amorphous GaZnO_x (Ga/Zn = 1/2), Zn atom (bonded to 4 O; 3.65 Å from the defect) at interstitial H (charge +1; as a hydroxyl; nearest metals Ga at 2.4 Å, Zn at 2.5 Å, Zn at 2.6 Å, Zn at 2.8 Å and Ga at 2.9 Å)
functional: r²SCAN
remark: such values missed their lab check; a learned potential made the glass; includes a lasting rearrangement of the glass
quadrupole coupling C_Q of ⁶⁷Zn: -21.9 MHz
field-gradient asymmetry η: 0.41

the reaction SiH3N(CH3)2* → N(CH3)2* + SiH3* on Si-terminated C54-TiSi2(111) precovered with 8.8 Br per nm², 1.36 nm² cell
functional: harmonic transition-state theory on rev-vdW-DF2
remark: this method missed its lab check on clean surfaces' barriers; the layer has a lower arrangement that the search missed; the surface itself rearranges; the layer rearranges into a higher form than its reference, and a lower one may exist; the search may have missed a lower arrangement of the layer; may include a further rebuilding of the surface; the layer is metastable; only an estimate, as no saddle converged; may be too fast, as any rise to the separated fragments isn't counted
log10 of the reaction probability per collision from the gas (300 °C, if the layer doesn't block it): -20.5

gallium nitride GaN, lithium–zinc complex (Li_Ga–Zn_Ga), net magnetization 1 μB (q = -2), 0 μB (q = -3)
functional: r²SCAN
remark: the pair isn't bound at some charges; other motions may carry the capture; such barriers missed their lab check, and real ones can be far lower
Marcus capture barrier (hole capture at charge -3): 0.54 eV

baddeleyite (ZrO2), carbon–calcium complex (C_O–Ca_Zr), charge -2, on the O site with 3 Zr at 2.05 to 2.16 Å, atom: O with 2 Zr at 1.98 to 2.11 Å and 1 Ca at 2.22 Å, 2.2 Å from the defect
functional: HSE06 ΔSCF on r²SCAN geometries
remark: such values missed their lab check
core-level O 1s binding-energy shift (relative to the same site in the perfect crystal): -0.83 eV
core-level O 1s binding-energy shift (relative to the mean over O's sites in the perfect crystal): -1.08 eV

SiCl2F2* → SiClF2* + Cl* on Si-terminated HfSi(210) (b < c < a)
functional: harmonic transition-state theory on r²SCAN+rVV10//rev-vdW-DF2
remark: the same calculation in rev-vdW-DF2 missed its lab check on barriers; DFT didn't follow the whole path
log10 of the forward rate constant in s⁻¹ (200 °C): 8.8
log10 of the forward rate constant in s⁻¹ (300 °C): 9.4
log10 of the forward rate constant in s⁻¹ (400 °C): 9.8
log10 of the backward rate constant in s⁻¹ (300 °C, per site at unit coverages): -5.5
log10 of the reaction probability per collision from the gas (300 °C): -2.0

film of HfO2 on SiO2-covered Si(110), O atom (bonded to 1 Si at 1.62 Å and 1 Hf at 1.95 Å with an angle of 144°; 4.9 Å from the defect's centre; 2.0 Å into the amorphous SiO2 from the SiO2/HfO2 interface nearest the channel's upper face) at an O vacancy (charge 0; 0.6 Å into the amorphous SiO2 from the SiO2/HfO2 interface nearest the channel's upper face) in a stack
functional: HSE
remark: one small model of the interface
intrinsic-atomic-orbital (IAO) charge of O (ground state): -0.83 e

GaF3(01-12) with one added GaF3 unit, reaction Ga* + F* + HNMe2(g) → Ga(NMe2)* + HF(g) at the added Ga atom (originally bonded to 6 F), 2.01 nm² cell
functional: ωB97M-V//r²SCAN+rVV10
remark: not checked against measurements; a state may be metastable
reaction energy of the ligand's uptake: -0.43 eV

P21/c Hf0.5Zr0.5O2 with 9.38% of the cations replaced by La and 9.38% by P, fully relaxed, single Hf13Zr13La3P3O64 SQS
functional: r²SCAN
remark: not checked against measurements
shortest edge of the pseudocubic cell: 5.178 Å
middle edge of the pseudocubic cell: 5.183 Å
longest edge of the pseudocubic cell: 5.471 Å

alpha-Al2O3, gallium–copper complex (Ga_Al–Cu_i), charge +3, spin 1, about C1 symmetry, nucleus: O with 4 Al at 1.91 to 2.13 Å and 1 Cu at 1.92 Å, 1.92 Å from the atom with the most spin
functional: r²SCAN on HSE06 geometries
remark: in a test radical the isotropic part was over 25% off the all-electron value
isotropic ¹⁷O hyperfine coupling a: -21.7 MHz
axial ¹⁷O hyperfine coupling b (A∥ = a + 2b): -14.8 MHz

Pca2₁ Hf0.5Zr0.5O2 with Si on 3.12% and Ce on 3.12% of the cation sites, fully relaxed, single Hf15Zr15SiCeO64 SQS
functional: GGA-PBEsol
remark: not checked against measurements
Hill bulk modulus: 208 GPa
Hill shear modulus: 102 GPa

the reaction Ni(CH3CH(CH3)NC(CH3)NC(CH3)CH3)* → Ni* + CH3CH(CH3)NC(CH3)NC(CH3)CH3* on Al-terminated NiAl(100)
functional: r²SCAN+rVV10//rev-vdW-DF2
remark: this method puts whole depositions too far uphill
reaction energy (each species adsorbed separately): -0.11 eV

amorphous In-Zn oxide (In:Zn = 1:2), 12 O atoms (those within 4 Å of the defect) at an O vacancy holding one H (charge +1; as H on metal; the missing O was bonded to 4 Zn; nearest metals Zn at 1.8 Å, Zn at 1.8 Å, Zn at 2.0 Å, Zn at 2.4 Å and Zn at 3.1 Å)
functional: r²SCAN
remark: not checked against measurements; a learned potential made the glass; without the cell's charged background, about 0.2 eV higher per unit of positive charge
mean initial-state O 1s binding-energy shift (relative to the same atoms without the defect): 0.16 eV

amorphous multicomponent oxide with In, Ga and Zn cations in a mole ratio of 10:1:1, In atom (bonded to 6 O; 3.78 Å from the defect) at interstitial H (charge -1; as a hydroxyl; nearest metals In at 2.7 Å, In at 2.8 Å, Zn at 2.9 Å, In at 3.2 Å and In at 3.3 Å)
functional: HSE06 on r²SCAN geometries
remark: such values missed their lab check, which had only other elements; a learned potential made the glass; it may ionize in a larger cell; metals trap two of the electrons, and in HSE06 such forms are almost never as stable as charge +1
quadrupole coupling C_Q of ¹¹⁵In: -338 MHz

Rh interstitial in a-Hf2Si2O5N2, charge state +1, E_F at midgap, averaged over the lowest-energy site of each cell
functional: PBEsol on r²SCAN geometries
remark: not checked against measurements; a learned potential made the glass
solution energy (against bulk Rh): 2.07 eV
solution energy (against a free Rh atom): -4.60 eV

amorphous InGaO_x (In/Ga = 1/5), random O atom, undefected
functional: r²SCAN with a full core hole
remark: such values missed their lab check; a learned potential made the glass
onset of the O K-edge absorption (where the cross-section reaches 0.25 Mb, with 1 eV broadening, calibrated to ZnO's measured peak, mean over 64 sites): 532.60 eV
onset of the O K-edge absorption (where the cross-section reaches 0.25 Mb, with 1 eV broadening, calibrated to ZnO's measured peak, lowest of 64 sites): 530.98 eV
onset of the O K-edge absorption (where the cross-section reaches 0.25 Mb, with 1 eV broadening, calibrated to ZnO's measured peak, highest of 64 sites): 533.24 eV
scatter (1σ) of the onset of the O K-edge absorption (over 64 sites): 0.46 eV
onset of the O K-edge absorption (where the cross-section reaches 0.25 Mb, with 1 eV broadening, calibrated to ZnO's measured peak, mean over the 37 sites where it's bonded to 3 Ga): 532.79 eV
onset of the O K-edge absorption (where the cross-section reaches 0.25 Mb, with 1 eV broadening, calibrated to ZnO's measured peak, mean over the 21 sites where it's bonded to 1 In and 2 Ga): 532.37 eV

W(110) (clean surface), surface W atom (bonded to 10 W, and to 2 C and Mg of the adsorbate; 0.2 Å above the adsorbate-free surface's top heavy atom; one of 2 alike) beside intact adsorbed MgCp2, adsorbate coverage of 0.88 per nm²
functional: PBEsol ΔSCF on r²SCAN+rVV10 geometries
remark: its lab check passed, but had no case like this; partly dissociated, with a bond stretched by over 18%
core-level W 4f7/2 binding energy (from the Fermi level, calibrated to one measured line): 31.29 eV
core-level W 4f7/2 binding-energy shift (relative to the substrate's own line): -0.10 eV

SiHCl2 adsorbed on Co/Si-terminated CoSi(100) precovered with 1.9 (EtCp) per nm², 1.56 nm² surface supercell
functional: RPBE//rev-vdW-DF2
remark: the same calculation in rev-vdW-DF2 missed its lab check on clean surfaces; the clean surface's cell may differ in width
change in adsorption energy from the clean surface (positive if weaker): 0.10 eV

surface reaction NH3(ads) + F(ads) → NH2(ads) + HF(ads) on Ir(211) bearing 12.8 preadsorbed F per nm², 1.09 nm² surface supercell
functional: harmonic transition-state theory on optB88-vdW//rev-vdW-DF2
remark: the same calculation in rev-vdW-DF2 missed its lab check on clean surfaces' barriers; the layer rearranges into a higher form than its reference, and a lower one may exist
log10 of the forward rate constant in s⁻¹ (200 °C, per site at unit coverages): 1.1
log10 of the forward rate constant in s⁻¹ (300 °C, per site at unit coverages): 3.3
log10 of the forward rate constant in s⁻¹ (400 °C, per site at unit coverages): 4.9

reaction Ru(Cp)* + H* → Ru* + CpH* on Al/Ru-terminated RuAl(110)
functional: harmonic transition-state theory on rev-vdW-DF2
remark: this method missed its lab check on barriers; only an estimate, as no saddle converged
log10 of the forward rate constant in s⁻¹ (200 °C, per site at unit coverages): -13.4
log10 of the forward rate constant in s⁻¹ (300 °C, per site at unit coverages): -9.0
log10 of the forward rate constant in s⁻¹ (400 °C, per site at unit coverages): -5.9
log10 of the backward rate constant in s⁻¹ (300 °C, per site at unit coverages): 3.3

Al/V co-doped tetragonal ZrO2 (P42/nmc) with 3.12% Al and 3.12% V on the cation sites, fully relaxed, single Zr30AlVO64 SQS
functional: HSE06 on r²SCAN+rVV10 geometries
remark: not checked against measurements
highest filled level relative to the polar Pca21 phase's (aligned at the anions): -0.16 eV
lowest empty level relative to the polar Pca21 phase's (aligned at the anions): 0.53 eV

silyl-transfer reaction CoCl2 + SiH2Cl2 → Co(SiHCl2)Cl + HCl in the gas phase
functional: PW6B95-D3(BJ)//ωB97X-D3(BJ)
remark: not checked against measurements; the saddle lies below the separated products
activation enthalpy at 298 K (from separated reactants, quartet path): 124.3 kJ/mol

reaction RhCl(CO)2* → RhCl(CO)* + CO* on Al/Rh-terminated RhAl(110) precovered with 4.0 C2H5 per nm², 1.01 nm² surface supercell
functional: harmonic transition-state theory on optB88-vdW//rev-vdW-DF2
remark: the same calculation in rev-vdW-DF2 missed its lab check on clean surfaces' barriers; may be too fast, as any rise to the separated fragments isn't counted
log10 of the forward rate constant in s⁻¹ (200 °C): 10.4
log10 of the forward rate constant in s⁻¹ (300 °C): 10.8
log10 of the forward rate constant in s⁻¹ (400 °C): 11.0
log10 of the reaction probability per collision from the gas (300 °C, if the layer doesn't block it): 0.0

amorphous Co65Mo35, melt-quenched, begun with parallel moments
functional: r²SCAN on PBEsol geometries
remark: this functional tends to overestimate metals' moments; a learned potential made the glass
mean size of an atom's magnetic moment: 0.85 μB
largest size of an atom's magnetic moment: 1.79 μB

P at the Ru(0001)/TiN(001) coincidence interface, area per solute 1.01 nm², supercell with 16:11 surface cells, rotation angle 4.3°, in-plane strains in TiN of 3.1% and -0.2%
functional: r²SCAN
remark: not checked against measurements; an idealized interface, with no sites tried inside the TiN
free-surface segregation energy from a substitutional site in bulk Ru (negative if bound) (solute on the TiN fracture surface): -0.50 eV